Ga/GaSb(110) Schottky junction
functional: r²SCAN
energy per unit interface area: 0.570 J/m^2

Zr/GaSb(100) Schottky junction
functional: r²SCAN
energy per unit interface area: -0.777 J/m^2